Calculated properties

## zinc-blende GaAs (space group F-43m), N on As's site next to Te on As's site, charge +1, Cs symmetry, local vibrational mode: the 2nd highest of 3
RPBE at r2SCAN's lattice results
harmonic vibrational frequency (64-site supercell, single k-point): 447 cm^-1

## HfC (space group Fm-3m, no. 225), vacancy-assisted Sn migration, C-site substitutional–vacancy pair, vacancy also on the C site
PBEsol on r2SCAN geometries results
remark: not checked against measurements; activation energies built on it missed their lab check
barrier to long-range 3D migration: 3.47 eV
energy of the highest solute–vacancy exchange transition state above the lowest-energy solute–vacancy pair: 2.70 eV

## amorphous InGaO_x (In/Ga = 1/5), O atom (neighbours Ga at 1.86 Å (which has 4 O), Ga at 1.90 Å (4 O), In at 2.09 Å (5 O); 2.36 Å from the defect) at an O vacancy holding one H (charge +1; as H on metal; the missing O was bonded to 1 In and 2 Ga; nearest metals Ga at 1.7 Å, In at 2.1 Å, Ga at 2.3 Å, Ga at 3.2 Å and Ga at 3.4 Å)
HSE06 on r2SCAN geometries results
remark: such values missed their lab check; a learned potential made the glass
¹⁷O NMR quadrupolar coupling parameter C_Q: 6.56 MHz
electric field gradient asymmetry parameter: 0.28

## protonolysis reaction B(CH3)3(g) + PH3(g) → CH3B(CH3)PH2(g) + CH4(g)
PW6B95-D3(BJ)//ωB97X-D3(BJ) results
ΔH_rxn at 298 K: -20.6 kJ mol⁻¹

## 4H-SiC, F in an interstitial position complexed with a vanadium dopant on a Si site, 4H polytype, charge -1, spin 1/2, on the hexagonal site of Si, about Cs symmetry, nucleus: V with 1 F at 1.89 Å and 4 C at 1.99 to 2.03 Å, part of the defect and with the most spin
r2SCAN on HSE06 geometries results
remark: not checked against measurements; the sign means little, as η is near 1
⁵¹V quadrupolar coupling constant: -9.92 MHz

## AlTi2N (space group P63/mmc, no. 194), vacancy-assisted Ga migration, Al-site substitutional–vacancy pair, vacancy also on the Al site
PBEsol on r2SCAN geometries results
remark: not checked against measurements
vacancy–solute binding energy, positive for attraction: 0.06 eV

## unsaturated bond on a Si atom bonded to three other Si atoms, close to the interface of HfO2 on Si(001), 0.7 Å into the Si from interface 2, the lower (001) face of Si against HfO2, total charge 0, reaction: Si• + H2O → Si-OH + H
DFT-HSE06 results
remark: one path at one site in one model; the bonds that change differ from those named; the released atom ends up bonded, not free; only one step of a longer route, starting from an intermediate; not checked against measurements
energy of the transition state relative to the final state: 1.71 eV

## H-terminated Si(110) (apart from the reaction site), band of the Si-H stretch of SiH bonded to three Si (the lower in wavenumber of 2 such; one mode per cell) at the reacting site after the step SiH3CH3(g) → SiH3* + CH3* (at two bonded surface atoms (bare Si and bare Si)), 1.3 nm² supercell
DFT-PBEsol results
remark: not checked against measurements; the product may have lower forms; rough, from few k-points
IR intensity per cell summed over both in-plane directions: 69 km/mol

## hydroxylated monoclinic ZrO2(001), with 7.5 bridging OH per nm², reaction O-Ti(OiPr)3* + H2O → O-Ti(OH)(OiPr)2* + iPrOH (co-reactant's ligand exchange; following O-H* + Ti(OiPr)4 → O-Ti(OiPr)3* + iPrOH; the grafted Ti is bonded to two O and one OH of the surface), 1.07 nm² cell
HSE06-D3(BJ)//r2SCAN+rVV10 results
theoretical thin-slab band gap including surface states before the reaction: 5.21 eV
top of the slab's occupied states referenced to vacuum before the step: -6.97 eV
slab LUMO energy relative to vacuum before the reaction step: -1.76 eV
theoretical thin-slab band gap with surface states for the activated complex: 4.67 eV
theoretical thin-slab band gap including surface states after the reaction and removal of any gaseous product: 5.31 eV
position of the slab's highest filled level on the vacuum scale following the reaction and release of any volatile product: -7.03 eV

## gaseous VCpF, name: (cyclopentadienyl)fluorovanadium
PBE0-D3(BJ)//ωB97X-D3(BJ) results
remark: not checked against measurements
first vertical ionization energy: 7.41 eV
adiabatic ionisation potential (AIP): 7.23 eV

## aqueous ligand exchange [Ir(H2O)6]³⁺ + C2O4²⁻ → [Ir(C2O4)(H2O)4]⁺ + 2 H2O, ligand, in any protonation state: oxalate
r2SCAN-D4/SMD//B3LYP-D4 with no outer waters results
remark: the same calculation in ωB97M-V/SMD missed its lab check; the method's mean absolute error on like measurements is 10.1 log units
log10 of the association constant at 25 °C: 28.4

## bond scission of adsorbed PtF2 that gives PtF* and F* on platinum (111)
harmonic transition-state theory on RPBE//rev-vdW-DF2 results
log10 of the forward rate constant in s⁻¹ at 200 °C: 12.6
log10 of the forward rate constant in s⁻¹ at 300 °C: 12.7
log10 of the forward rate constant in s⁻¹ at 400 °C: 12.8
base-10 logarithm of the per-site reverse rate constant in s⁻¹ at 300 °C and unit coverages: 9.5

## aqueous-phase reaction of the HF2⁻ anion with the cyclic silicon nitride cluster Si(NH2)2NH(SiH2NH)3 that breaks the Si–N bond of Si(NH2)2-NH, 3 additional explicit H₂O, etchant at 1 mol L⁻¹, associative reaction path
ωB97M-V/SMD//B3LYP-D4 results
remark: this method missed its lab check
Gibbs energy ΔG of the post-reactive complex relative to the reactants at infinite separation (25 °C): -56.7 kJ mol⁻¹

## HfSiO4 (space group I41/amd), Si on Hf's site next to Y on Hf's site, charge -1, atom: O with 2 Si at 1.63 to 1.72 Å and 1 Y at 2.25 Å, 1.7 Å from the defect
PBEsol ΔSCF on r2SCAN geometries results
remark: such values missed their lab check
O 1s core-level shift relative to the perfect crystal: 0.65 eV

## (111)-oriented polar orthorhombic Hf0.5Zr0.5O2 (space group Pca2_1) between short-circuited (0001)-oriented ruthenium electrodes, 6 cation planes thick, ordered alloy, hcp Ru strained to fit the film, abrupt single-domain model, polarization counted from cubic fluorite, with Sc in place of all the outermost cations and 1/2 O removed for each outermost cation at its top interface, at the top electrode
LDA on r2SCAN+rVV10 geometries results
remark: the same calculation in r2SCAN+rVV10 missed its lab check; includes any change in the interface's bonding
Φn(P away from electrode) − Φn(P toward electrode): 0.05 eV

## amorphous In-Ga-Zn-O (In:Ga:Zn = 2:1:3), In atom (bonded to 5 O; 3.81 Å from the defect) at interstitial H (charge -1; as H on metal; nearest metals Zn at 1.6 Å, In at 1.9 Å, In at 3.1 Å, In at 3.3 Å and Zn at 3.5 Å)
LAK on r2SCAN geometries results
remark: such values missed their lab check, which had only other elements; a learned potential made the glass; usually not the lowest form at this charge
C_Q(¹¹⁵In): 205 MHz

## AlN (space group F-43m, no. 216), Li in an interstitial site at the intrinsic (111) stacking fault, charge state +1
PBEsol on rescaled r2SCAN geometries (VASP) results
remark: not checked against measurements; uncertain by about 0.02 eV from the potential step across the fault
minimum segregation energy over sites in the planar fault, for the side of the polar fault on which the defect has the lower energy, negative if bound to the fault: 0.477 eV
dopant segregation energy at the most favorable site near the fault, taken from the side of the polar fault with the lower dopant energy, negative values meaning segregation is favored: 0.003 eV

## the gas-phase dissociative electron attachment e⁻ + AsCl2(hmds) → AsCl2 + hmds⁻, hmds: bis(trimethylsilyl)amido
r2SCAN-D4//ωB97X-D3(BJ) results
remark: not checked against measurements
thermodynamic energy threshold E_thr at 0 K: 0.49 eV

## aqueous conversion of [TaO(C5H7O2)2(OH)] (distorted octahedral, singlet, ligand bound by 4 carbonyl O) to [TaO(C5H7O2)(C5H8O2)(OH)2] (octahedral, singlet, ligand bound by 3 carbonyl O, protonated at carbonyl O), balanced by liquid water; ligand, in any protonation state: acetylacetonate
PBE0-D3(BJ)/SMD//B3LYP-D4 with no outer waters results
remark: not checked against measurements
standard-state Gibbs free energy change (25 °C): 27.2 kJ mol⁻¹

## amorphous In-Ga-Zn oxide (In:Ga:Zn = 2:1:2), Zn atom (neighbours O at 1.98, 2.00 and 2.02 Å; H at 1.65 Å; nearest metal Ga at 2.94 Å; 1.65 Å from the defect) at an O vacancy holding one H (charge +1; as H on metal; the missing O was bonded to 1 Ga and 3 Zn; nearest metals Zn at 2.0 Å, Zn at 2.2 Å, Ga at 2.3 Å, Zn at 2.7 Å and Zn at 3.3 Å)
DFT-r2SCAN results
remark: not checked against measurements; a learned potential made the glass; without the cell's charged background, about 0.2 eV higher per unit of positive charge; with the core hole its sign may differ
Zn 1s binding energy shift in the initial-state approximation, relative to the Zn mean in the pristine film: 0.36 eV
initial-state contribution to the Zn 1s binding energy shift, referenced to the same atom with no defect present: 0.59 eV

## I-adsorbed Ge(100) (θ = 9.4 I/nm², clean starting surface: p(2×2), buckled dimers), surface unit cell of 1.28 nm²
rev-vdW-DF2//r2SCAN+rVV10 results
remark: a rebuilt layer, which a real surface needn't reach; r2SCAN+rVV10 missed its lab check on level shifts
modification-induced vacuum level shift, measured against the potential deep inside the slab: 1.02 eV

## oxygen vacancy in amorphous Ga–Sn–O (Ga:Sn = 1:1), average over 3 sites, each O site surrounded by 2 Ga + 1 Sn
DFT-HSE06 results
remark: a learned potential made the glass; not checked against measurements; the RPA puts such levels lower in energy; some of its traps are shallow in r2SCAN, and may ionise in a larger cell; at some sites another trap is over 1 eV lower
transition level ε(+2/0) measured down from the CBM: -0.35 eV
energy separation EC − ET for the +2/0 transition, each charge state having made any downhill hop: -0.62 eV
+2/0 charge transition level below the conduction-band edge, without any site change between charge states: -0.22 eV

## bixbyite In2O3 (space group Ia-3), vanadium (V, which isn't a vacancy) on In's site, charge +1, spin 1/2, on the In site with 6 O at a mean 2.19 Å, about C2 symmetry, nucleus: In with 6 O at 2.15 to 2.35 Å, 3.37 Å from the atom with the most spin, mean of 2 alike
DD-PBE0 on HSE06 geometries results
NQCC of ¹¹⁵In: 213 MHz
local spin population from Voronoi analysis: 0.002 electrons

## gaseous Ti(NH2)2(NMe2)2, name: diamidobis(dimethylamido)titanium
binary-encounter-Bethe (BEB) theory on G0W0 levels//ωB97X-D3(BJ) results
remark: not checked against measurements
total ionization cross section at an incident electron energy of 70 eV: 28.2 Å²
total ionization cross section at an incident electron energy of 100 eV: 27.4 Å²
total ionization cross section at an incident electron energy of 200 eV: 21.8 Å²
total ionization cross section at an incident electron energy of 500 eV: 12.8 Å²
total ionization cross section at an incident electron energy of 1000 eV: 7.78 Å²